When Mg3BeN2O in P4/mmm is calculated with DFT (PBEsol), the mean electron effective mass is 0.24 electron masses.